We ran r2SCAN meta-GGA on Au3CsSe2 (space group P-3m1) (remark: without LO-TO splitting) and found that its maximum zone-center phonon frequency (no LO-TO splitting) is 240 1/cm. When PbCdRhIr (space group F-43m) (lattice fixed to that of IrRhCdGa) is calculated with HSE06 hybrid DFT, the computed E_gap is 0.0 eV.